Simulation summary

- CuNi3In2 (space group P-6m2): DFT (PBEsol) lattice constant a 5.085 Å, lattice constant c 4.118 Å, density 8.451 g/cm³, mean distance to the nearest neighbour 2.486 Å, shortest distance from In to its first shell of neighbours 2.543 Å, longest distance from In to its first shell of neighbours 2.564 Å
- trigonal cadmium zinc bromide (Cd<sub>2</sub>ZnBr<sub>6</sub>) (space group P-3m1): HSE06@PBE theoretical smallest direct gap 3.873 eV
- trigonal Sn<sub>2</sub>CGe (space group P3m1): r2SCAN+D3(BJ) (remark: doubtful) density of states within about 0.2 eV of the Fermi level 0.161 states/eV per atom, mean Fermi velocity 3.615 10⁵ m/s
- hexagonal zirconium iron antimonide (Zr<sub>3</sub>Fe<sub>4</sub>Sb<sub>2</sub>) (space group P-62m), +4.5% uniaxial strain along [11-20], other dimensions held: DFT (PBEsol) (remark: doubtful) shortest distance from Fe to its first shell of neighbours 2.411 Å
- NbCl2Br2 (space group Cm), at 3 GPa: PBE+D3(BJ) longest distance from Br to its first shell of neighbours 2.647 Å, change in volume -11.38 %
- orthorhombic indium gallium aluminum antimonide (InGa<sub>3</sub>AlSb<sub>5</sub>) (space group Imm2), +2.4% biaxial strain in the (001) plane: DFT (PBE) lattice constant a 4.576 Å, lattice constant b 4.578 Å, lattice constant c 30.66 Å, density 4.963 g/cm³, mean distance to the nearest neighbour 2.742 Å, shortest distance from In to its first shell of neighbours 2.850 Å
- rhombohedral GeSi<sub>9</sub> (space group R3m): DFT (PBE) volume 20.7 Å³/atom
- hexagonal indium gallium aluminum oxide (In<sub>2</sub>GaAlO<sub>6</sub>) (space group P-6m2): PBE0@PBE theoretical smallest direct gap 4.488 eV
- K3VGe2O7 (space group P63/mmc): PBE+U lattice constant a 5.758 Å, lattice constant c 14.31 Å
- In3Al2As5 (space group Cm), +0.75% biaxial strain in the (001) plane: r2SCAN meta-GGA energy relative to the unstrained cell 0.972 meV/atom, mean in-plane stress, positive in tension 0.814 GPa
- Al2Se3 (space group R-3c), on the lattice of Al2S3: DFT (PBE) hole mass (harmonic mean over directions) 0.453 m_e
- tetragonal scandium indium nitride (ScInN<sub>2</sub>) (space group P4/mmm), +1.5% uniaxial strain along [001]: HSE06 hybrid DFT theoretical band gap 1.63 eV